First-principles data

Calculations on TiRu₂ in Fd3̄m, #227 with GGA-PBEsol yield an enthalpy of formation of -0.1 eV/atom.
With SevenNet-l3i5 (machine-learned potential), we obtain for Zn4SSeTe2 in P3m1 an enthalpy of formation of -0.6 eV/atom.